DFT results

Calculations on a sheet of TaSnSe4 [C2/m] (1 layer) with HSE06+D3(BJ) (remark: doubtful: it includes the strain energy of another functional's geometry) yield a formation enthalpy of -0.45 eV/atom. With GGA-PBEsol, we obtain for the (10-10) facet of PdNiSn [P-62m, No. 189] (d_slab = 18.4 Å) a surface energy per unit area of 1.58 J/m2. Calculations on nickel arsenide sulfide [Pca21, No. 29] with HSE06 hybrid DFT yield a calculated band gap of 0.00 eV. Calculations on a (110) film of Mg2AuAg (about 9 Å thick, with Pd for the outermost Ag) with HSEsol (remark: doubtful) yield a density of states within about 0.2 eV of the Fermi energy of 0.331 states/eV per atom. With PET-OMat-S (machine-learned potential), we obtain for the point defect W_Mo in Mo2CrMn3 [R-3m, No. 166] (sublattice concentration 1/8) a substitution energy E_sub of -0.07 eV. Calculations on the point defect P_O (site 1 of 2) in dirhodium trioxide(II) (sublattice concentration 1/24) with r2SCAN meta-GGA yield a unit cell dimension a of 7.290 Å, a b-axis lattice constant of 5.243 Å, a unit-cell parameter c of 5.444 Å, a ⟨d_NN⟩ (dopant site, 4-fold coordination) of 2.132 Å and a change in average atomic volume of 2.531 %. Calculations on H8N2IBr [P4mm, No. 99] with HSE06+D3 yield an atomic volume of 12.7 Å^3/atom. Calculations on Cu3AsSSe3 [Cm] with r2SCAN meta-GGA yield a density of states within about 0.4 eV of the Fermi energy of 0.308 states/eV per atom. With DFT-LDA, we obtain for the (10-10) facet of La3Pt2NiIn3 [P-62m, No. 189] (d_slab = 6.6 Å) a work function Φ of 2.97 eV. Calculations on Se substituting for Te in Hf3Te2 [I4/mmm] (1 in 10) with HSEsol yield a density of states within about 0.4 eV of the Fermi energy of 0.381 states/eV per atom. Calculations on YPtAuIn [F-43m] with r2SCAN meta-GGA yield a unit cell dimension a of 6.860 Å. With GGA-PBEsol, we obtain for the (100) surface of Ni3CuAl2 [Cmmm] (6.9 Å film) a density of states within about 0.2 eV of the Fermi energy of 0.692 states/eV per atom. Calculations on the (001) facet of IrRh2 [I41/amd, No. 141] (d_slab = 11.4 Å) with r²SCAN+SOC (remark: doubtful: it includes the strain energy of another functional's geometry) yield a surface energy per unit area of 2.95 J/m2. Calculations on the (001) surface of RbBeI3 [C2/m] (18.0 Å film) with DFT-LDA yield a calculated smallest direct gap of 3.609 eV. With vdW-DF3-opt2, we obtain for the point defect Ga_Sn (next to 6 S) in NbSn2S5Se [P1, No. 1] (sublattice concentration 1/8) a density of states within about 0.4 eV of the Fermi energy of 0.244 states/eV per atom. Calculations on the (101) surface of Pd2AgCu3 [P4/mmm] (11.4 Å film) with r2SCAN meta-GGA yield a calculated band gap of 0.00 eV. Calculations on the (100) facet of Co2Ni3Cu2 [I4mm, No. 107] (d_slab = 4.9 Å) with GGA-PBEsol yield a magnetization M of 0.82 μB/atom. Calculations on Hf4Zr3C7 [R-3m] with r2SCAN meta-GGA yield a density of states within about 0.4 eV of the Fermi energy of 0.133 states/eV per atom. Calculations on the neutral point defect V_Ba (site 1 of 2) in barium dioxide [Cmce, No. 64] (24 atoms per supercell) with HSE12s yield a calculated largest eigenvalue gap in the neighborhood of the Fermi level of 2.902 eV, a calculated HOMO-LUMO energy gap ΔE_HL of 1.246 eV, a net spin magnetisation per cell of 2 μ_B and a largest atomic spin magnetic moment of 0.390 μ_B. With r²SCAN+rVV10, we obtain for Cu substituting for Ag in Au5Ag [P4/mmm] (1 in 4) a density of states within about 0.4 eV of the Fermi energy of 0.279 states/eV per atom. Calculations on the point defect Ge_As in CdSnPAs [I212121, No. 24] (sublattice concentration 1/10) with HSE06 hybrid DFT yield a substitution energy E_sub of 1.55 eV. With MS0, we obtain for a neutral Y vacancy (14-fold site) in Y3GaN [Cmcm] (30-atom cell) a density of states within about 0.4 eV of the Fermi energy of 0.620 states/eV per atom. Calculations on Cu3AgTiTe4 [I222, No. 23] with HSE06 hybrid DFT yield a median optical transition energy of 3.854 eV and a mixing energy relative to Cu4TiTe4 and Ag4TiTe4 in the I-42m structure of 8.675 meV per atom. Calculations on HfZr3Ni4Au2 [Amm2] with GGA-PBEsol yield a density of states within about 0.4 eV of the Fermi energy of 0.669 states/eV per atom and a mixing energy relative to Hf2Ni2Au and Zr2Ni2Au in the P4/mbm structure of 0.680 meV per atom.